gas-phase reaction AlF(OH)2 → Al(OH)2 + F / ωB97M(2)//PBE0-D3(BJ) (remark: not checked against measurements) / bond dissociation enthalpy at 298 K 647.6 kJ/mol
the gas-phase reaction CuCp(py) → CuCp + pyridine, py: pyridine / PBE0-D3(BJ) (remark: this method missed its lab check) / bond dissociation enthalpy at 298 K 159.5 kJ/mol / reaction entropy at 298 K and 1 bar 128 J/(mol K)
the gas-phase reaction GaEt3(NMe3) → GaEt3 + NMe3 / ωB97M(2)//PBE0-D3(BJ) (remark: this method missed its lab check) / bond dissociation enthalpy at 298 K 87.1 kJ/mol
the gas-phase reaction ZrHCl3 → ZrHCl2 + Cl / r²SCAN-D4//PBE0-D3(BJ) (remark: not checked against measurements) / bond dissociation enthalpy at 298 K 501.0 kJ/mol
gas-phase reaction MoCl4(OiPr) → MoCl3(OiPr) + Cl / ωB97M-V//PBE0-D3(BJ) / bond dissociation enthalpy at 298 K 224.5 kJ/mol / Gibbs energy of reaction at 298 K and 1 bar 182 kJ/mol / Gibbs energy of reaction at 500 K and 1 bar 154 kJ/mol / Gibbs energy of reaction at 700 K and 1 bar 126 kJ/mol
gas-phase reaction W(CO)5(thf) → W(CO)5 + THF, thf: tetrahydrofuran / ωB97M-V//PBE0-D3(BJ) (remark: this method missed its lab check) / bond dissociation enthalpy at 298 K 118.9 kJ/mol / Gibbs energy of reaction at 298 K and 1 bar 70 kJ/mol / Gibbs energy of reaction at 500 K and 1 bar 34 kJ/mol / Gibbs energy of reaction at 700 K and 1 bar -1 kJ/mol
gas-phase reaction NiCl2(PMe3)2 → NiCl(PMe3)2 + Cl / PBE0-D3(BJ) (remark: a ground state's spin is unsure) / bond dissociation enthalpy at 298 K 324.7 kJ/mol / reaction entropy at 298 K and 1 bar 167 J/(mol K)
gas-phase reaction VO(OiPr)3 → VO(OiPr)2 + OiPr / ωB97M(2)//PBE0-D3(BJ) (remark: not checked against measurements) / bond dissociation enthalpy at 298 K 390.8 kJ/mol
the gas-phase reaction TeH(CF3) → TeH + CF3 / ωB97M-V//PBE0-D3(BJ) (remark: spin-orbit coupling is treated only roughly) / bond dissociation enthalpy at 298 K 212.9 kJ/mol / Gibbs energy of reaction at 298 K and 1 bar 170 kJ/mol / Gibbs energy of reaction at 500 K and 1 bar 141 kJ/mol / Gibbs energy of reaction at 700 K and 1 bar 113 kJ/mol
gas-phase reaction SiF4(NH3) → SiF4 + NH3 / PBE0-D3(BJ) (remark: not checked against measurements) / bond dissociation enthalpy at 298 K 36.9 kJ/mol / reaction entropy at 298 K and 1 bar 137 J/(mol K)
gas-phase reaction IrF2 → IrF + F / ωB97M-V//PBE0-D3(BJ) (remark: not checked against measurements; unsure, as CCSD(T) disagrees; spin-orbit coupling is treated only roughly) / bond dissociation enthalpy at 298 K 492.3 kJ/mol / Gibbs energy of reaction at 298 K and 1 bar 454 kJ/mol / Gibbs energy of reaction at 500 K and 1 bar 427 kJ/mol / Gibbs energy of reaction at 700 K and 1 bar 400 kJ/mol
gas-phase reaction GeCl2(SMe2) → GeCl2 + Me2S / r²SCAN-D4//PBE0-D3(BJ) (remark: not checked against measurements) / bond dissociation enthalpy at 298 K 85.5 kJ/mol
gas-phase reaction CoCp(C2Me2)(CO) → CoCp(CO) + butyne, C2Me2: 2-butyne, butyne: 2-butyne / ωB97M-V//PBE0-D3(BJ) (remark: this method missed its lab check; unsure, as CCSD(T) disagrees) / bond dissociation enthalpy at 298 K 72.4 kJ/mol / Gibbs energy of reaction at 298 K and 1 bar 16 kJ/mol / Gibbs energy of reaction at 500 K and 1 bar -22 kJ/mol / Gibbs energy of reaction at 700 K and 1 bar -60 kJ/mol
gas-phase reaction Ga(NH2)(NMe2)2 → Ga(NMe2)2 + NH2 / CCSD(T)//PBE0-D3(BJ) (remark: not checked against measurements) / bond dissociation enthalpy at 298 K 373.3 kJ/mol
gas-phase reaction TeHCl → TeCl + H / ωB97M-V//PBE0-D3(BJ) (remark: spin-orbit coupling is treated only roughly) / bond dissociation enthalpy at 298 K 250.9 kJ/mol / Gibbs energy of reaction at 298 K and 1 bar 223 kJ/mol / Gibbs energy of reaction at 500 K and 1 bar 203 kJ/mol / Gibbs energy of reaction at 700 K and 1 bar 182 kJ/mol
gas-phase reaction Ca(iPr-amd)2 → Ca(iPr-amd) + iPr-amd, iPr-amd: N,N'-diisopropylacetamidinato / r²SCAN-D4//PBE0-D3(BJ) (remark: not checked against measurements) / bond dissociation enthalpy at 298 K 407.3 kJ/mol
gas-phase reaction VBr2 → VBr + Br / ωB97M-V//PBE0-D3(BJ) (remark: unsure, as CCSD(T) disagrees) / bond dissociation enthalpy at 298 K 382.5 kJ/mol / Gibbs energy of reaction at 298 K and 1 bar 344 kJ/mol / Gibbs energy of reaction at 500 K and 1 bar 317 kJ/mol / Gibbs energy of reaction at 700 K and 1 bar 289 kJ/mol
the gas-phase reaction Sn(NMe2) → Sn + NMe2 / ωB97M(2)//PBE0-D3(BJ) (remark: not checked against measurements; spin-orbit coupling is treated only roughly) / bond dissociation enthalpy at 298 K 239.5 kJ/mol
gas-phase reaction RuCpI(CO)2 → RuCpI(CO) + CO / CCSD(T)//PBE0-D3(BJ) / bond dissociation enthalpy at 298 K 162.1 kJ/mol
gas-phase reaction Ru(allyl)2(cod) → Ru(allyl)2 + cod, cod: 1,5-cyclooctadiene / r²SCAN-D4//PBE0-D3(BJ) (remark: not checked against measurements; a ground state's spin is unsure) / bond dissociation enthalpy at 298 K 240.2 kJ/mol
the gas-phase reaction P(nPr)Cl2 → PCl2 + nPr / r²SCAN-D4//PBE0-D3(BJ) / bond dissociation enthalpy at 298 K 258.0 kJ/mol
the gas-phase reaction ZnMe → Zn + Me / ωB97M-V//PBE0-D3(BJ) / bond dissociation enthalpy at 298 K 68.7 kJ/mol / Gibbs energy of reaction at 298 K and 1 bar 39 kJ/mol / Gibbs energy of reaction at 500 K and 1 bar 18 kJ/mol / Gibbs energy of reaction at 700 K and 1 bar -4 kJ/mol
gas-phase reaction MoO2Cl2(CO) → MoO2Cl2 + CO / PBE0-D3(BJ) (remark: this method missed its lab check; a ligand is only loosely held) / bond dissociation enthalpy at 298 K 7.3 kJ/mol / reaction entropy at 298 K and 1 bar 113 J/(mol K)
gas-phase reaction Pt(iPr-fmd)2 → Pt(iPr-fmd) + iPr-fmd, iPr-fmd: N,N'-diisopropylformamidinato / ωB97M(2)//PBE0-D3(BJ) (remark: not checked against measurements) / bond dissociation enthalpy at 298 K 472.0 kJ/mol
gas-phase reaction Y(thd)3 → Y(thd)2 + thd, thd: 2,2,6,6-tetramethyl-3,5-heptanedionato / PBE0-D3(BJ) (remark: not checked against measurements; the functionals disagree widely) / bond dissociation enthalpy at 298 K 505.5 kJ/mol / reaction entropy at 298 K and 1 bar 212 J/(mol K)
gas-phase reaction ZnMe(CF3) → ZnMe + CF3 / CCSD(T)//PBE0-D3(BJ) (remark: the same calculation in ωB97M-V missed its lab check) / bond dissociation enthalpy at 298 K 322.5 kJ/mol
gas-phase reaction Sb(SiH3)3 → Sb(SiH3)2 + SiH3 / ωB97M(2)//PBE0-D3(BJ) / bond dissociation enthalpy at 298 K 255.6 kJ/mol
the gas-phase reaction TaCl4(Me-amd) → TaCl4 + Me-amd, Me-amd: N,N'-dimethylacetamidinato / ωB97M(2)//PBE0-D3(BJ) (remark: not checked against measurements) / bond dissociation enthalpy at 298 K 400.2 kJ/mol
gas-phase reaction ZrCl3I → ZrCl3 + I / ωB97M(2)//PBE0-D3(BJ) (remark: not checked against measurements) / bond dissociation enthalpy at 298 K 328.2 kJ/mol
gas-phase reaction Cu(MeCp) → Cu + MeCp / ωB97M(2)//PBE0-D3(BJ) (remark: not checked against measurements) / bond dissociation enthalpy at 298 K 237.9 kJ/mol
the gas-phase reaction Ti(NMe2)4(PH3) → Ti(NMe2)4 + PH3 / PBE0-D3(BJ) (remark: not checked against measurements; a ligand is only loosely held) / bond dissociation enthalpy at 298 K 12.7 kJ/mol / reaction entropy at 298 K and 1 bar 123 J/(mol K)
the gas-phase reaction LaCp2(NEt2) → LaCp2 + NEt2 / ωB97M(2)//PBE0-D3(BJ) (remark: not checked against measurements) / bond dissociation enthalpy at 298 K 344.7 kJ/mol